We ran PBEsol on HSE06 geometries on the O self-interstitial complexed with interstitial H in bixbyite In2O3 (charge 0, spin 1/2, about C1 symmetry, nucleus: In with 6 O at 2.17 to 2.24 Å, 2.64 Å from the atom with the most spin) (remark: this charge is never the stable one; the isotropic part lacks core polarization) and found that its indium-115 isotropic HFC constant is -34.9 MHz and its ¹¹⁵In dipolar hyperfine coupling T (A∥ = A_iso + 2T) is -1.34 MHz.

We ran DD-PBE0 on HSE06 geometries on O-site Se in GaInO4Zn [P2/m] (Ga and Zn ordered in rows, charge +3, spin 1/2, on the O site with 1 Ga and 3 In at a mean 2.15 Å, about C1 symmetry, nucleus: In with 6 O at 2.15 to 2.27 Å, 3.2 Å from the atom with the most spin) (remark: this charge is never the stable one; the isotropic part lacks core polarization) and found that its indium-115 isotropic HFC constant is -50.9 MHz and its ¹¹⁵In dipolar hyperfine coupling T (A∥ = A_iso + 2T) is -1.60 MHz.